Calculations on a (10-10) slab of Hf2VC3 (P-3m1, No. 164) (5.5 Å film) with DFT-LDA yield a density of states N(E) averaged over approximately E_F ± 0.2 eV of 0.315 states/eV per atom.

Calculations on Pd4Au (Immm) with optPBE-vdW yield a density of states N(E) averaged over approximately E_F ± 0.2 eV of 1.831 states/eV per atom.

Calculations on a (11-20) slab of TaTiSi2 (R-3m, No. 166) (7.1 Å film) with BLYP yield a density of states N(E) averaged over approximately E_F ± 0.2 eV of 0.782 states/eV per atom.

Calculations on the (100) surface of Ca2Pd2Ag (Immm) (4.5 Å film) with r²SCAN+SOC (remark: doubtful) yield a density of states N(E) averaged over approximately E_F ± 0.2 eV of 0.409 states/eV per atom.

With r²SCAN+D3(BJ)-ATM, we obtain for Y3AgZn2 (P4/mmm, No. 123) a density of states N(E) averaged over approximately E_F ± 0.2 eV of 0.775 states/eV per atom.

With r²SCAN+SOC, we obtain for the (010) surface of Mg4La2IrRh (Amm2) (10.4 Å film) a density of states N(E) averaged over approximately E_F ± 0.2 eV of 0.597 states/eV per atom.

With vdW-DF2, we obtain for Mg2Au4CuSn (R-3m, No. 166) a density of states N(E) averaged over approximately E_F ± 0.2 eV of 0.289 states/eV per atom.

With DFT-LDA, we obtain for AgCu3Ni2Sn2 (R-3m, No. 166) a density of states N(E) averaged over approximately E_F ± 0.2 eV of 0.371 states/eV per atom.